Compound, Symmetry, Functional, Result
NpGa2, P6/mmm, r2SCAN, Ga–Ga nearest-neighbor distance 2.45 Å; minimum neptunium–gallium bond distance d_min 3.22 Å
Au4 In1 Pd1, C2/m, r2SCAN, Au–Au nearest-neighbor distance 2.83 Å; minimum palladium–indium bond distance d_min 2.87 Å
Co1 F6 Fr1 V1, C2/m, r2SCAN+U, minimum vanadium–fluorine bond distance d_min 1.91 Å; minimum cobalt–fluorine bond distance d_min 1.99 Å; minimum francium–fluorine bond distance d_min 3.13 Å
Ti1 Zn3 Zr12, P4/mmm, r2SCAN, Zr–Zr nearest-neighbor distance 3.05 Å; minimum zirconium–zinc bond distance d_min 3.06 Å; minimum zirconium–titanium bond distance d_min 3.09 Å